First-principles data

formula; symmetry; theory; aggregate shear-wave velocity VS [km s⁻¹]; Debye temperature ΘD from the average sound velocity [K]
Ba₂C₂Te; C2/m, no. 12; HISS; 1.627; 173.3